K2CdFCl3 [#71] by LDA → V/N 23.9 Å^3/atom
ScZrN [#187], +1.5% (11-20) biaxial strain by HSE06 → V/N 16.2 Å^3/atom
Sc3Rh2Zn [#123] by LDA → V/N 16.3 Å^3/atom
SrYAl4 [F-43m], +0.5% biaxial strain in the (110) plane by r²SCAN+SOC → V/N 21.8 Å^3/atom
In2Al2PN3 [#156] by PBEsol → V/N 15.3 Å^3/atom
BaHfBi2 [#166], -1% (0001) biaxial strain by r²SCAN+SOC → V/N 33.7 Å^3/atom
ZrTiPd2Si2 [#115] by PET-OMat-S (machine-learned potential) → V/N 17.9 Å^3/atom
V2PdGa [#123] by MACE-MPA-0 (machine-learned potential) → V/N 13.9 Å^3/atom
YGe2 [#11] by r²SCAN+SOC → V/N 21.5 Å^3/atom
Ba4N2HCl [#166] by PBEsol → V/N 24.9 Å^3/atom
TiMoSi2C4 [#156], at 12 gigapascals by r2SCAN → V/N 11.1 Å^3/atom
Nb2FePtSn2 [#122] by r2SCAN → V/N 18.9 Å^3/atom
Mg2Sn4BiAs3 [#8] by PBEsol → V/N 25.4 Å^3/atom
TaNb4Mo [#65] by PET-OMAD-S (machine-learned potential) → V/N 17.1 Å^3/atom
inverse spinel magnesium orthostannate [#74] by rigid-ion Morse (force field) → V/N 11.6 Å^3/atom
ScIrGa2 [#63], uniaxially strained by -3% along [010] by PBEsol → V/N 16.3 Å^3/atom
In2CS [P-4m2] by SCAN → V/N 20.6 Å^3/atom
Ti2PdN [R3m] by OFR2 → V/N 12.5 Å^3/atom
Sn5C4Si3 [#156] by SCAN+rVV10 → V/N 17.6 Å^3/atom
In2GaAlSe4 [#5], +1.5% (001) biaxial strain by PBEsol → V/N 27.4 Å^3/atom
HfIn6 [#225] by r²SCAN+D3(BJ)-ATM → V/N 24.7 Å^3/atom
Rb2ZrClI3Br2 [#8] by PBE0 → V/N 40.9 Å^3/atom
Ga4NP2As [#25] by PBEsol → V/N 18.2 Å^3/atom
Ru2CuAl3 [#38] by HSE06 → V/N 13.4 Å^3/atom
In3AlPSb3 [Amm2] by HSE12s → V/N 31.0 Å^3/atom
MgYCuZn [F-43m] by PET-MAD-S 1.6 (machine-learned potential) → V/N 18.9 Å^3/atom
HfSnO4 [#65], +0.5% (001) biaxial strain by r2SCAN → V/N 12.4 Å^3/atom
SrPtSn2Si [I4mm] by PBEsol → V/N 22.9 Å^3/atom
Ag2HgSnS2TeSe [P1] by PBEsol → V/N 26.7 Å^3/atom
Y2AgAuTe [P-6m2] by r2SCAN → V/N 26.6 Å^3/atom
Ti2AgPdGa2 [P-6m2] by PET-OMAD-S (machine-learned potential) → V/N 15.3 Å^3/atom
ZnCdSn2P3As [P1], +1% biaxial strain in the (001) plane by HSE06 → V/N 25.0 Å^3/atom